formula; space group; system; functional; result
2H-LaBr2; P63/mmc; at 600 K; r²SCAN+rVV10; "lattice thermal conductivity κ_L 2.1 W/(m·K); isotopically pure κ_ph 2.1 W/(m·K); lattice thermal conductivity at a grain size of 100 nm 1.6 W/(m·K); lattice thermal diffusivity 1.7 mm²/s; isochoric volumetric heat capacity 1.23 MJ/(m³ K); mode-heat-capacity-weighted average anharmonic linewidth as a percentage of frequency 2.3"
Ba2FeNbO6; P63/mmc; -; r²SCAN+U; "average Ba vibrational frequency ω_av 105 1/cm; average Fe vibrational frequency ω_av 238 1/cm; average Nb vibrational frequency ω_av 248 1/cm; average O vibrational frequency ω_av 378 1/cm"